{"compound": "the reaction Al(EtCp)Cl* → Al(EtCp)* + Cl* on Al/Co-terminated CoAl(110)", "method": "harmonic transition-state theory on RPBE//rev-vdW-DF2", "remark": "an adsorbate's ring lies on the surface, and has nearly left its metal; the barrier may be too low, as DFT didn't follow the whole path", "log10 of the forward rate constant in s⁻¹ (200 °C)": -0.5, "log10 of the forward rate constant in s⁻¹ (300 °C)": 1.8, "log10 of the forward rate constant in s⁻¹ (400 °C)": 3.3}